Within WC, Y2BiS2 (I4/mmm) (remark: doubtful: it includes the strain energy of another functional's geometry) is found to have a formation energy per atom of -1.35 eV per atom. Within HSE, Mg4RhNi2Ag (R-3m) (remark: doubtful: it includes the strain energy of another functional's geometry) is found to have a formation energy per atom of -0.28 eV per atom. Hf2Cu2PbSiAs2 (P-4m2) was studied in HSE, where its formation energy per atom equals -0.40 eV per atom. Within r2SCAN+SOC, B2 AgLa (remark: doubtful: it includes the strain energy of another functional's geometry) is found to have a formation energy per atom of -0.28 eV per atom. LaAg2Al2 (I4/mmm) was studied in GGA-PBEsol, where its formation energy per atom equals -0.37 eV per atom. Within rev-vdW-DF2, NbSn3Se8 (P3m1) is found to have a formation energy per atom of -0.42 eV per atom. Within GGA-PBEsol, Sr2CaGa2As4 (C2/m) is found to have a formation energy per atom of -0.85 eV per atom. Within r²SCAN, Ga3AlN3As (Pm) is found to have a formation energy per atom of -0.55 eV per atom. Mg3Hg3S2Te4 (P3m1) was studied in GGA-PBEsol, where its formation energy per atom equals -0.54 eV per atom. Within GGA-PBEsol, Bi2Mo2O7 (Fd-3m) is found to have a formation energy per atom of -1.58 eV per atom. CrCoFe6 (I4/mmm) was studied in OFR2 (remark: doubtful: it includes the strain energy of another functional's geometry), where its formation energy per atom equals 0.02 eV per atom. Within PET-OMat-S (machine-learned potential), NaYCl2Br2 (R3m) is found to have a formation energy per atom of -2.03 eV per atom.